RPBE//r²SCAN+rVV10 gives the reaction SiH3Cl(g) → SiH2Cl* + H* (dissociative adsorption) at two top atoms that surface each other across a trough (bare Si and bare Si) on otherwise H-saturated Si(110) (1.25 nm² simulation cell) (remark: r2SCAN+rVV10 missed its lab check on barriers) an activation barrier relative to the adsorbed state of 0.32 eV, a transition-state energy relative to the separated reactants of 0.45 eV, a barrier for the reverse reaction of 2.27 eV and an overall energy barrier (largest rise from any state to a later one) of 0.45 eV.

HSE06-D3(BJ)//r²SCAN+rVV10 gives the etch step (*O)2SiF2 + FNO(g) → (*O)SiF3 + *ONO (FNO breaking the Si-O back bond) on low-quartz SiO2 (0001) surface capped with F at 9.7 atoms per nm² (lateral cell size: 1.44 nm²) (remark: r2SCAN+rVV10 missed its lab check on barriers; a lower path may exist) an activation barrier relative to the adsorbed reactants of 0.85 eV, a transition-state energy relative to the separated reactants of 0.73 eV, a reverse activation barrier of 0.33 eV and an overall energy barrier (largest rise from any state to a later one) of 0.85 eV.